Computed values

At the CHGNet 0.3.0 (machine-learned potential) level, La₂MoO₆Y in P1 (remark: not the ground state) shows a shear modulus (Hill average) of 24.16 GPa, a Young's modulus (Hill average) of 66.95 GPa, a highest zone-centre vibration of the computed cell of 466.3 cm⁻¹, an energy of mixing from Y3MoO6 and La3MoO6 in the R-3 structure of 4.289 meV/atom, a Poisson's ratio (Hill average) of 0.386 and a longitudinal speed of sound in a polycrystal of 4.734 km/s.
At the DFT-LDA level, half-Heusler NaZnSb in F-43m shows a shear modulus (Hill average) of 30.17 GPa, a Young's modulus (Hill average) of 74.83 GPa, an elastic constant C11 of 88.78 GPa, an elastic constant C12 of 27.55 GPa, an elastic constant C44 of 29.88 GPa and a Poisson's ratio (Hill average) of 0.240.
At the PET-OMAD-S+D3(BJ) (machine-learned potential) level, Al₂SSe₂ in C2/m shows a shear modulus (Hill average) of 23.16 GPa, a Young's modulus (Hill average) of 57.31 GPa, an energy relative to the Imm2 structure of -13.24 meV/atom and a Poisson's ratio (Hill average) of 0.237.
At the Hartree-Fock+SOC level, BeCd₃Se₃Te in R3m shows a shear modulus (Hill average) of 22.99 GPa, a Young's modulus (Hill average) of 59.70 GPa, a highest zone-centre vibration of the computed cell of 370.7 cm⁻¹, an energy of mixing from BeCd3Se4 and BeCd3Te4 in the P-43m structure of 16.48 meV/atom, a Poisson's ratio (Hill average) of 0.298 and a longitudinal speed of sound in a polycrystal of 3.973 km/s.
At the rVV10 level, Ge₂S₂Sc₂Te₃ in R3m shows a shear modulus (Hill average) of 16.25 GPa, a Young's modulus (Hill average) of 43.40 GPa, an elastic constant C11 of 62.99 GPa, an elastic constant C12 of 37.37 GPa and an elastic constant C13 of 35.03 GPa.
According to PET-OMat-S (machine-learned potential), YZn3Al2 in P6/mmm has a shear modulus (Hill average) of 35.04 GPa, a Young's modulus (Hill average) of 90.84 GPa, an elastic constant C11 of 117.2 GPa, an elastic constant C12 of 61.15 GPa, an elastic constant C13 of 40.12 GPa and an elastic constant C33 of 153.0 GPa.
At the MACE-MPA-0+D3(BJ) (machine-learned potential) level, LiOTl in R3̄m shows a shear modulus (Hill average) of 14.96 GPa, a Young's modulus (Hill average) of 39.08 GPa, an elastic constant C11 of 90.60 GPa, an elastic constant C12 of 33.17 GPa, an elastic constant C13 of 15.62 GPa and an elastic constant C33 of 34.40 GPa.
According to PET-OMAD-S+D3(BJ) (machine-learned potential), AuIrS2 in R-3m has a shear modulus (Hill average) of 50.15 GPa, a Young's modulus (Hill average) of 132.5 GPa, an elastic constant C11 of 163.2 GPa, an elastic constant C12 of 60.98 GPa, an elastic constant C13 of 105.4 GPa and an elastic constant C33 of 347.4 GPa.
At the SevenNet-l3i5 (machine-learned potential) level, Rb2SeBr4 in I4/mmm shows a shear modulus (Hill average) of 3.81 GPa, a Young's modulus (Hill average) of 9.62 GPa, an elastic constant C11 of 12.70 GPa, an elastic constant C12 of 2.45 GPa, an elastic constant C13 of 4.16 GPa and an elastic constant C33 of 13.96 GPa.
According to PET-OMat-S (machine-learned potential), GeN₂Ni in P6₃/mmc has a shear modulus (Hill average) of 103.5 GPa, a Young's modulus (Hill average) of 257.9 GPa, an elastic constant C11 of 256.0 GPa, an elastic constant C12 of 100.1 GPa, an elastic constant C13 of 101.0 GPa and an elastic constant C33 of 455.5 GPa.
According to MACE-MPA-0 (machine-learned potential), CoPt5Cu6 in P-62m has a shear modulus (Hill average) of 64.21 GPa, a Young's modulus (Hill average) of 172.5 GPa, a highest zone-centre vibration of the computed cell of 218.6 cm⁻¹, an energy of mixing from CoCu and PtCu in the P63/mmc structure of 3.757 meV/atom, a Poisson's ratio (Hill average) of 0.343 and a longitudinal speed of sound in a polycrystal of 4.327 km/s.
At the SevenNet-l3i5 (machine-learned potential) level, AlRhW in P3₁12 shows a shear modulus (Hill average) of 50.78 GPa, a Young's modulus (Hill average) of 141.6 GPa, an elastic constant C11 of 291.3 GPa, an elastic constant C12 of 184.9 GPa, an elastic constant C13 of 167.3 GPa and an elastic constant C33 of 395.9 GPa.
At the r2SCAN meta-GGA level, strontium aluminate in P2₁/m shows a shear modulus (Hill average) of 87.34 GPa, a Young's modulus (Hill average) of 221.2 GPa, a Poisson's ratio (Hill average) of 0.266, a longitudinal speed of sound in a polycrystal of 7.897 km/s and a transverse speed of sound in a polycrystal of 4.458 km/s.
According to vdW-DF2, GaH₁₂NSi₃ in R3m has a shear modulus (Hill average) of 2.82 GPa, a Young's modulus (Hill average) of 7.62 GPa, an elastic constant C11 of 13.52 GPa, an elastic constant C12 of 7.45 GPa and an elastic constant C13 of 4.42 GPa.
According to PET-OMat-S (machine-learned potential), AgCu₂Ir in P4/mmm has a shear modulus (Hill average) of 55.00 GPa, a Young's modulus (Hill average) of 147.6 GPa, an elastic constant C11 of 236.3 GPa, an elastic constant C12 of 116.3 GPa, an elastic constant C13 of 133.0 GPa and an elastic constant C33 of 174.6 GPa.
At the DFT (PBEsol) level, ordered MgPbP₀.₅As₁.₅ in C2 shows a shear modulus (Hill average) of 18.26 GPa, a Young's modulus (Hill average) of 48.46 GPa, a highest zone-centre vibration of the computed cell of 335.7 cm⁻¹, a Poisson's ratio (Hill average) of 0.327, a longitudinal speed of sound in a polycrystal of 3.670 km/s and a transverse speed of sound in a polycrystal of 1.860 km/s.